Simulation summary

At the G0W0@r2SCAN + r2SCAN relaxation energies level, H on N's site in alpha-Si3N4 (P31c) (on the 2a site with 3 Si neighbours at a mean 1.73 Å) (remark: a charge may not be stable; an unsure finite-size correction; the carriers may be the host's own; the host's gap may be too narrow; not converged with the cell's size; not checked against measurements) shows a trap level E_t − E_v (4-/2-) of 6.29 eV.

According to dielectric-dependent range-separated hybrid r2SCAN, the W adatom defect in free-standing monolayer WTe2 (2H phase) (remark: the defect holds the carrier little better than the perfect sheet does; the same atoms are lower as another defect; a charge is only barely stable; such values missed their lab check) has a trap level E_t − E_v (1-/0) of 1.89 eV, a trap depth E_c − E_t (1-/0) of 0.01 eV and an absolute (0/-1) transition level (vacuum level = 0) of -3.31 eV.